Simulation summary

Crystal	Symmetry	Case	Functional	Remark	V/N [Å³ per atom]
Cr3Pt4Cu	P4/mmm	-	SevenNet-l3i5 (machine-learned potential)	not the ground state	13.8
Zr2Pd2InP	I-42d, No. 122	+1.5% biaxial strain parallel to (100)	r²SCAN	-	20.1